Crystal, Space group, Case, Theory, Remark, Result
Sn4Cu2Ag7Ni3, "Pm, no. 6", -, SOGGA11, -, density of electronic states g(E) within roughly 0.4 eV on either side of the Fermi level 0.440 states/eV per atom
Ti5Ru4Ga, P4/mmm, "neutral Ru vacancy (site 2 of 2), 40-atom cell", r2SCAN meta-GGA, -, density of electronic states g(E) within roughly 0.4 eV on either side of the Fermi level 0.457 states/eV per atom
LaAuBi2, P4/nmm, "Lu substituting for La, 1 in 8", r2SCAN+SOC, -, density of electronic states g(E) within roughly 0.4 eV on either side of the Fermi level 0.355 states/eV per atom
Ir7V, "Fm-3m, no. 225", -, OFR2, -, density of electronic states g(E) within roughly 0.4 eV on either side of the Fermi level 0.803 states/eV per atom
Sn5Ge6Si5, "P3m1, no. 156", -, DFT (PBEsol), -, density of electronic states g(E) within roughly 0.4 eV on either side of the Fermi level 0.139 states/eV per atom
hexagonal Sb2Te, -, "substitutional Lu on the Sb site (site 1 of 3), 1 in 24", r2SCAN+D4, -, density of electronic states g(E) within roughly 0.4 eV on either side of the Fermi level 0.223 states/eV per atom
VZr2Ta3Hf3, "R3, no. 146", -, r2SCAN meta-GGA, -, density of electronic states g(E) within roughly 0.4 eV on either side of the Fermi level 1.225 states/eV per atom
InTi3N2, "P63/mmc, no. 194", "neutral In-on-Ti antisite defect (6-fold site), 48-atom cell", r2SCAN meta-GGA, -, density of electronic states g(E) within roughly 0.4 eV on either side of the Fermi level 0.525 states/eV per atom
Nb2Ru6B, Fm-3m, "W substituting for Nb, 1 in 8", optB86b-vdW, "doubtful: the average over energy may be far from the value at the Fermi level itself, and can even change the other way", density of electronic states g(E) within roughly 0.4 eV on either side of the Fermi level 0.704 states/eV per atom
WTaGeSi3, "P4mm, no. 99", "neutral W-on-Ta antisite defect, 24-atom cell", r2SCAN meta-GGA, -, density of electronic states g(E) within roughly 0.4 eV on either side of the Fermi level 0.222 states/eV per atom
Sn2Si9C, "P3m1, no. 156", -, HSEsol, -, density of electronic states g(E) within roughly 0.4 eV on either side of the Fermi level 0.125 states/eV per atom
Sn3AuPd4Ba2, "P-4m2, no. 115", "substitutional Si on the Sn site (5-fold site), 16.7% Si", DFT (PBEsol), -, density of electronic states g(E) within roughly 0.4 eV on either side of the Fermi level 0.525 states/eV per atom
SnAuZr4C2, "P-6m2, no. 187", -, r2SCAN+SOC, -, density of electronic states g(E) within roughly 0.4 eV on either side of the Fermi level 0.487 states/eV per atom
Zn5Co6Hf, "Cmmm, no. 65", -, BEEF-vdW, -, density of electronic states g(E) within roughly 0.4 eV on either side of the Fermi level 1.117 states/eV per atom
LaPtGe3, P2/m, -, DFT (PBEsol), -, density of electronic states g(E) within roughly 0.4 eV on either side of the Fermi level 0.331 states/eV per atom
In7Sn3, P63mc, -, r2SCAN meta-GGA, doubtful: it relaxed to a cell whose proportions differ from the given one's by over 8%, density of electronic states g(E) within roughly 0.4 eV on either side of the Fermi level 0.468 states/eV per atom
Ag3Li2Lu, "P-3m1, no. 164", -, AM05, -, density of electronic states g(E) within roughly 0.4 eV on either side of the Fermi level 0.485 states/eV per atom
AlGaCuTa, "Pmmm, no. 47", "neutral Ga-on-Cu antisite defect, 32-atom cell", HISS, -, density of electronic states g(E) within roughly 0.4 eV on either side of the Fermi level 0.183 states/eV per atom
Zn4MoZr, "F-43m, no. 216", "substitutional Nb on the Mo site, 1 in 4", r2SCAN meta-GGA, -, density of electronic states g(E) within roughly 0.4 eV on either side of the Fermi level 0.659 states/eV per atom
cubic antiperovskite ZnFe3C, -, "neutral Zn monovacancy, 35-atom cell", OFR2, -, density of electronic states g(E) within roughly 0.4 eV on either side of the Fermi level 0.940 states/eV per atom; spin polarization near the Fermi level -38.40 %; maximum site-projected spin moment 1.833 μ_B
A15 V3Ge, Pm-3n, "Mg substituting for Ge, 1 in 8", DFT (PBEsol), -, density of electronic states g(E) within roughly 0.4 eV on either side of the Fermi level 1.284 states/eV per atom
Cr3Ir, Pm-3n, "In substituting for Ir, 1 in 8", TPSS, -, density of electronic states g(E) within roughly 0.4 eV on either side of the Fermi level 1.277 states/eV per atom
MnP-type NiSi, -, -, DFT-LDA, -, density of electronic states g(E) within roughly 0.4 eV on either side of the Fermi level 0.285 states/eV per atom
MoTaSSe3, "P3m1, no. 156", "neutral Ta monovacancy (next to 3 S and 3 Se), 48-atom cell", optB88-vdW, -, density of electronic states g(E) within roughly 0.4 eV on either side of the Fermi level 0.298 states/eV per atom
La2TiRh4Si3, C222, "Ge substituting for Si (5-fold site), 1 in 9", HSE06 hybrid DFT, -, density of electronic states g(E) within roughly 0.4 eV on either side of the Fermi level 0.475 states/eV per atom
Au3Ag7In2, P3m1, "Zn substituting for Ag (site 1 of 7), 1 in 28", HSE06 hybrid DFT, -, density of electronic states g(E) within roughly 0.4 eV on either side of the Fermi level 0.277 states/eV per atom
Pt4BaSi4, "I4/m, no. 87", "substitutional Sr on the Ba site, 1 in 4", r2SCAN meta-GGA, -, density of electronic states g(E) within roughly 0.4 eV on either side of the Fermi level 0.252 states/eV per atom
MoTaHf2Si2, "Pmc21, no. 26", "neutral Ta monovacancy, 24-atom cell", HSEsol, -, density of electronic states g(E) within roughly 0.4 eV on either side of the Fermi level 0.293 states/eV per atom
MgGa3, Pm-3m, "neutral Ga interstitial, 32-atom cell", DFT-LDA, doubtful, density of electronic states g(E) within roughly 0.4 eV on either side of the Fermi level 0.377 states/eV per atom
SnGa5Ba5, "P-6m2, no. 187", -, DFT (PBEsol), -, density of electronic states g(E) within roughly 0.4 eV on either side of the Fermi level 0.443 states/eV per atom
Sn3Au2In2, "I4mm, no. 107", "substitutional Hg on the In site (12-fold site), 1 in 10", DFT (PBEsol), -, density of electronic states g(E) within roughly 0.4 eV on either side of the Fermi level 0.403 states/eV per atom
Co2ZrHf2Si3, "Cmcm, no. 63", "neutral Si monovacancy (next to 2 Co, 4 Hf and 3 Zr), 48-atom cell", HSE12, -, density of electronic states g(E) within roughly 0.4 eV on either side of the Fermi level 0.398 states/eV per atom